Simulation summary

When Cu2CdGeTe2Se2 (C2) is calculated with HSE, the theoretical band gap is 0.75 eV.